Simulation summary

| Crystal | Space group | Case | Theory | ²⁷Al quadrupolar coupling constant [MHz] | ∫(ρ↑ − ρ↓) dV over the atom's Voronoi cell [electrons] |
|---|---|---|---|---|---|
| wurtzite AlN | P63mc | Hf on Al's site next to Hf on Al's site, charge +1, spin 1/2, about Cs symmetry, nucleus: Al with 4 N at 1.88 to 1.90 Å, 5.34 Å from the atom with the most spin | r²SCAN on HSE06 geometries | 1.63 | 0.004 |